First-principles data

tetragonal K2HgSnSe4 [I-42m, tetragonal], 300 K by r2SCAN+rVV10 -> cutoff frequency for 50% of the phonon heat transport 27 cm⁻¹, cutoff frequency for 90% of the phonon heat transport 91 cm⁻¹